The reaction O-H* + ZrCl4 → O-ZrCl3* + HCl at a full inhibitor layer of aniline (bound by aniline + OH* → C6H6N* + H2O; 4.2 per nm²) on amorphous HfO2 surface bearing 6.7 OH groups per nm² (in-plane cell area 1.19 nm²) was studied in r²SCAN+rVV10 (remark: not checked against measurements; one patch of a glass that a learned potential made), where its transition-state energy (relative to the separated reactants) equals 0.56 eV, its activation barrier (from the adsorbed state) equals 1.21 eV, its shift of the transition-state energy by the inhibitor (inhibited less uninhibited surface, each at its best site) equals 2.24 eV, its reaction energy (from the separated reactants to the adsorbed products) equals -0.65 eV and its reaction energy (from the separated reactants to the separated products) equals -0.38 eV. Within transition-state theory on r²SCAN+rVV10, tricarbonyl(2,3-dimethylbutadiene)ruthenium adsorbed on hexagonal La2O3(0001) surface with a hydroxyl density of 10.0 OH/nm² (1.20 nm² surface unit cell, gas-phase pressure of 10 Pa) (remark: not checked against measurements; the slab has a lower form; the surface has many forms, and lower ones may exist) is found to have a log10 of the equilibrium fractional coverage by the intact molecule, ignoring reactions (250 °C) of -6.7. Within ωB97M-V//r²SCAN+rVV10, the reaction MoOCl4 → MoOCl3* + Cl* on amorphous InGaZnO4 surface bearing 6.9 OH groups per nm² (in-plane cell area 1.16 nm²) (remark: r2SCAN+rVV10 missed its lab check on barriers; a higher saddle may lie on the way; one patch of a glass that a learned potential made; other bonds change too; the slab has a lower form) is found to have a transition-state energy (relative to the separated reactants) of -2.12 eV. Within optB88-vdW//r²SCAN+rVV10, the reaction Hf(NMe2)4 → Hf(NMe2)3* + NMe2* (Hf(NMe2)4 = tetrakis(dimethylamido)hafnium) at a full inhibitor layer of 3-hexyne (bound by hexyne + H* → C6H11*; 2.7 per nm²), less one molecule per cell, on amorphous MoO3 slab with a surface OH density of 4.1 per nm², modeling the native oxide on molybdenum (in-plane cell area 1.46 nm²) (remark: not checked against measurements; a surface atom is drawn up, over an unknown barrier; one patch of a glass that a learned potential made) is found to have a reaction energy (from the separated reactants to the adsorbed products) of -1.92 eV. Within rev-vdW-DF2//r²SCAN+rVV10, the reaction Ru(PhEt)(Et-chd) → Ru(Et-chd)* + PhEt* (Ru(PhEt)(Et-chd) = (1-ethyl-1,4-cyclohexadiene)(ethylbenzene)ruthenium) at a full inhibitor layer of acetylacetone (enol) (bound by Hacac → C5H7O2* + ½ H2; 2.7 per nm²), less one molecule per cell, on clean (111) facet of Cu (in-plane cell area 1.48 nm²) (remark: not checked against measurements; from a constrained structure, not a true saddle; the inhibitors move aside, over an unknown barrier) is found to have a transition-state energy (relative to the separated reactants) of -0.55 eV, an activation barrier (from the adsorbed state) of 0.42 eV and a shift of the transition-state energy by the inhibitor (inhibited less uninhibited surface, each at its best site) of -0.52 eV. The reaction MoO2(acac)2 → C10H13MoO6* + H* (by C-H scission, on the surface's metal atoms; MoO2(acac)2 = bis(acetylacetonato)dioxomolybdenum) at a full inhibitor layer of butanethiol (bound by BuSH → C4H9S* + ½ H2; 5.6 per nm²) on TiN (100), bare (in-plane cell area 1.78 nm²) was studied in rev-vdW-DF2//r²SCAN+rVV10 (remark: not checked against measurements; from a constrained structure, not a true saddle; its electronic state is in doubt; the reference layer relaxed to a lower form), where its activation barrier (from the adsorbed state) equals 4.37 eV. Trimethylaluminium adsorbed on a full inhibitor layer of butanethiol (bound by BuSH → C4H9S* + ½ H2; 6.1 per nm²), less one molecule per cell, on bare W(110) (1.48 nm² cell) was studied in optB88-vdW//r²SCAN+rVV10 (remark: not checked against measurements; the reference layer relaxed to a lower form), where its molecular adsorption energy (negative if bound) equals -0.55 eV. The reaction [C6H5N]H* + Hf(NMe2)4 → [C6H5N]Hf(NMe2)3* + HNMe2 (Hf(NMe2)4 = tetrakis(dimethylamido)hafnium) at a full inhibitor layer of aniline (bound by aniline → C6H6N* + ½ H2; 3.3 per nm²) on clean (10-10) facet of Ru (0.92 nm² surface unit cell, gas-phase pressure of 10 Pa) was studied in transition-state theory on r²SCAN+rVV10 (remark: not checked against measurements; crowded by its periodic images; r2SCAN+rVV10's magnetism here may be an artefact; with estimated vibrations), where its log10 of the net rate per site in s⁻¹, ignoring competing reactions (150 °C) equals -13.0, its log10 of the net rate per site in s⁻¹, ignoring competing reactions (250 °C) equals -11.9 and its log10 of the net rate per site in s⁻¹, ignoring competing reactions (350 °C) equals -11.0. The reaction MoCl5 → MoCl4* + Cl* at a full inhibitor layer of FC6H4NH2 (bound by FC6H4NH2 + OH* → C6H5NF* + H2O; 3.6 per nm²), less one molecule per cell, on amorphous Al2O3 surface bearing 7.2 OH groups per nm² (1.11 nm² surface unit cell, gas-phase pressure of 10 Pa) was studied in transition-state theory on r²SCAN+rVV10 (remark: not checked against measurements; an unconfirmed saddle; one patch of a glass that a learned potential made; the slab has a lower form; with estimated vibrations), where its log10 of the prefactor of the reaction from the adsorbed state in s⁻¹ (400 °C) equals 12.9 and its log10 of the rate constant of the reaction from the adsorbed state in s⁻¹ (400 °C) equals 6.2. MoO2Cl2 adsorbed on Mo(110), with half a layer of O in threefold hollows (2×1) (1.12 nm² cell, gas at 10 Pa) was studied in transition-state theory on r²SCAN+rVV10 (remark: not checked against measurements; a bond of the adsorbed molecule is much longer than in the gas), where its log10 of the equilibrium fractional coverage by the intact molecule, ignoring reactions (250 °C) equals 0.0. The reaction Co(C5H5)* + H2 → CoH(C5H5)* + H* (with that H on an atom that held the fragment) on methylated amorphous SiO2 (a model of SiOCH), with 2.8 Si-CH3 and 1.4 OH per nm², carrying the product of O-H* + CoCp2 → O-Co(C5H5)* + CpH (in-plane cell area 1.45 nm²) was studied in rev-vdW-DF2//r²SCAN+rVV10 (remark: not checked against measurements; one patch of a glass that a learned potential made; the precursor's own reaction is doubtful; the slab may have a lower form), where its reaction energy (from the separated reactants to the adsorbed products, with the surface annealed) equals -0.13 eV. The reaction Si-H* + Si3H8 → Si-SiH2(SiH3)* + SiH4 on Si(110) at 1 ML H coverage (one H on every top-layer Si) (in-plane cell area 1.25 nm²) was studied in rev-vdW-DF2//r²SCAN+rVV10 (remark: r2SCAN+rVV10 missed its lab check on barriers), where its activation barrier (from the adsorbed state) equals 2.37 eV and its transition-state energy (relative to the separated reactants) equals 2.01 eV. Within optB88-vdW//r²SCAN+rVV10, dicarbonyl(methylcyclopentadienyl)(nitrosyl)molybdenum adsorbed on amorphous WO3 with 4.1 OH per nm² (a model of tungsten's native oxide) (1.46 nm² cell) (remark: not checked against measurements; one patch of a glass that a learned potential made) is found to have a molecular adsorption energy (negative if bound) of -1.00 eV. Within transition-state theory on rev-vdW-DF2//r²SCAN+rVV10, the reaction Hf(NMe2)4 → C8H23HfN4* + H* (by C-H scission; Hf(NMe2)4 = tetrakis(dimethylamido)hafnium) at a full inhibitor layer of butylphosphonic acid (bound by BuPO3H2 → PC4H10O3* + ½ H2; 5.4 per nm²), less one molecule per cell, on clean (0001) facet of Co (1.47 nm² surface unit cell, gas-phase pressure of 10 Pa) (remark: not checked against measurements; from a constrained structure, not a true saddle; the final products' energy is unknown; with estimated vibrations) is found to have a log10 of the net rate per site in s⁻¹, ignoring competing reactions (150 °C) of -52.1, a log10 of the net rate per site in s⁻¹, ignoring competing reactions (250 °C) of -43.2 and a log10 of the net rate per site in s⁻¹, ignoring competing reactions (350 °C) of -37.1. The reaction N-H* + Rh(acac)3 → N-Rh(acac)2* + Hacac (Rh(acac)3 = tris(acetylacetonato)rhodium) on a-Si3N4 with 4.3 NH2/nm² and 4.3 NH/nm² (2.33 nm² surface unit cell, gas-phase pressure of 10 Pa) was studied in transition-state theory on optB88-vdW//r²SCAN+rVV10 (remark: r2SCAN+rVV10 missed its lab check on sticking probabilities; a lower path may exist; its edge-sharing tetrahedra may be unusually reactive; one patch of a glass that a learned potential made; the slab has a lower form), where its Arrhenius activation energy of the reaction from the adsorbed state (250 °C) equals 1.51 eV, its log10 of the rate constant of the reaction from the adsorbed state in s⁻¹ (250 °C) equals -2.3, its log10 of the reverse rate constant in s⁻¹ (250 °C) equals 7.0 and its log10 of the reaction probability per collision (250 °C) equals -10.7. Tetrakis(dimethylamido)hafnium adsorbed on a full inhibitor layer of aniline (bound by aniline → C6H6N* + H*; 2.7 per nm²) on clean NiSi(010) (Pnma setting, b the shortest axis) (in-plane cell area 1.13 nm²) was studied in r²SCAN+rVV10 (remark: not checked against measurements; the slab has a lower form), where its molecular adsorption energy (negative if bound) equals -1.06 eV. Within transition-state theory on rev-vdW-DF2//r²SCAN+rVV10, the reaction MoCl5 → MoCl4* + Cl* at a full inhibitor layer of butylphosphonic acid (bound by BuPO3H2 → PC4H10O3* + ½ H2; 4.8 per nm²), less one molecule per cell, on clean (111) facet of Pt (1.67 nm² surface unit cell, gas-phase pressure of 10 Pa) (remark: not checked against measurements; the reference layer relaxed to a lower form; with estimated vibrations) is found to have a Arrhenius activation energy of the reaction from the adsorbed state (400 °C) of 0.72 eV, a log10 of the rate constant of the reaction from the adsorbed state in s⁻¹ (400 °C) of 7.8, a log10 of the reverse rate constant in s⁻¹ (400 °C) of 6.6 and a log10 of the forward rate per site in s⁻¹, ignoring the reverse reaction (400 °C) of 3.2. The reaction Mo(NtBu)2(NMe2)* + H2 → MoH(NtBu)(NHtBu)(NMe2)* on Cu2O(100) with 5.6 bridging OH per nm² (a model of copper's native oxide), carrying the product of O-H* + Mo(NtBu)2(NMe2)2 → O-Mo(NtBu)2(NMe2)* + HNMe2 (1.43 nm² surface unit cell, gas-phase pressure of 10 Pa) was studied in transition-state theory on optB88-vdW//r²SCAN+rVV10 (remark: not checked against measurements; a higher saddle may lie on the way; the product can fall back, so it assumes a further step that takes 1 s; with estimated vibrations), where its log10 of the net rate per site in s⁻¹, ignoring competing reactions (150 °C) equals -16.1, its log10 of the net rate per site in s⁻¹, ignoring competing reactions (250 °C) equals -15.3, its log10 of the net rate per site in s⁻¹, ignoring competing reactions (350 °C) equals -14.7 and its log10 of the net rate per site in s⁻¹, ignoring competing reactions (450 °C) equals -14.3. The reaction Ru(EtCp)2 → C14H17Ru* + H* (by C-H scission, and then H2O leaves to the gas; Ru(EtCp)2 = bis(ethylcyclopentadienyl)ruthenium) at a full inhibitor layer of pyridine (bound by pyridine → pyridine*; 1.9 per nm²) on amorphous-like RuO2 layer on Ru(0001) with 3.8 surface OH per nm² (modelling Ru's native oxide) (1.57 nm² surface unit cell, gas-phase pressure of 10 Pa) was studied in transition-state theory on r²SCAN+rVV10 (remark: not checked against measurements; one patch of a glass that a learned potential made; the reference layer relaxed to a lower form; with estimated vibrations), where its Arrhenius activation energy of the reaction from the adsorbed state (250 °C) equals 0.94 eV, its log10 of the prefactor of the reaction from the adsorbed state in s⁻¹ (250 °C) equals 13.5, its log10 of the rate constant of the reaction from the adsorbed state in s⁻¹ (250 °C) equals 4.5, its log10 of the reverse rate constant in s⁻¹ (250 °C) equals 9.4, its Arrhenius activation energy of desorption of the gaseous product (250 °C) equals 0.79 eV and its log10 of the prefactor of desorption of the gaseous product in s⁻¹ (250 °C) equals 13.3. The reaction Ru(cymene)(chd·H)* + H2 → RuH(cymene)* + chd·H2 on hydroxylated monoclinic ZrO2(-111), with 4.5 bridging OH per nm², carrying the product of O-H* + Ru(cymene)(chd) → O-Ru(cymene)(chd·H)* (1.33 nm² surface unit cell, gas-phase pressure of 10 Pa) was studied in transition-state theory on ωB97M-V//r²SCAN+rVV10 (remark: not checked against measurements; a lower path may exist), where its Arrhenius activation energy of the reaction from the adsorbed state (250 °C) equals 1.04 eV, its log10 of the rate constant of the reaction from the adsorbed state in s⁻¹ (250 °C) equals 2.6, its log10 of the reverse rate constant in s⁻¹ (250 °C) equals 8.0 and its log10 of the reaction probability per collision (250 °C) equals -11.3. Within transition-state theory on r²SCAN+rVV10, the reaction MoOCl3* + H2 → MoHCl3(OH)* on amorphous Ta2O5 with 4.7 OH nm⁻² after the reaction O-H* + MoOCl4 → O-MoOCl3* + HCl (1.27 nm² surface unit cell, gas-phase pressure of 10 Pa) (remark: not checked against measurements; one patch of a glass that a learned potential made; the precursor's own reaction is doubtful; the product can fall back, so it assumes a further step that takes 1 s; the slab has a lower form; with estimated vibrations) is found to have a log10 of the net rate per site in s⁻¹, ignoring competing reactions (150 °C) of -19.7, a log10 of the net rate per site in s⁻¹, ignoring competing reactions (250 °C) of -17.5, a log10 of the net rate per site in s⁻¹, ignoring competing reactions (350 °C) of -16.6 and a log10 of the net rate per site in s⁻¹, ignoring competing reactions (450 °C) of -15.9. The reaction O-H* + HfCl4 → O-HfCl3* + HCl at a full inhibitor layer of 3-hexyne (bound by hexyne + H* → C6H11*; 2.8 per nm²), less one molecule per cell, on wurtzite CoO(0001) with 5.7 bridging OH per nm² (a model of native cobalt oxide) (1.40 nm² surface unit cell, gas-phase pressure of 10 Pa) was studied in transition-state theory on rev-vdW-DF2//r²SCAN+rVV10 (remark: not checked against measurements; from a constrained structure, not a true saddle; the products lie above the transition state; this method nearly closes the oxide's gap; with estimated vibrations), where its Arrhenius activation energy of the reaction from the adsorbed state (250 °C) equals 0.96 eV, its log10 of the rate constant of the reaction from the adsorbed state in s⁻¹ (250 °C) equals 3.8 and its log10 of the reaction probability per collision (250 °C) equals 0.0. The reaction PH2(tBu) → PH(tBu)* + H* (PH2(tBu) = (tert-butyl)phosphine) on adsorbate-free Ge(100) with p(2×2) dimer buckling (1.28 nm² surface unit cell, gas-phase pressure of 10 Pa) was studied in transition-state theory on rev-vdW-DF2//r²SCAN+rVV10 (remark: this method missed its lab check on sticking probabilities; a lower path may exist), where its Arrhenius activation energy of the reaction from the adsorbed state (250 °C) equals 0.81 eV, its log10 of the rate constant of the reaction from the adsorbed state in s⁻¹ (250 °C) equals 4.9, its log10 of the reverse rate constant in s⁻¹ (250 °C) equals 3.8 and its log10 of the forward rate per site in s⁻¹, ignoring the reverse reaction (250 °C) equals 3.1.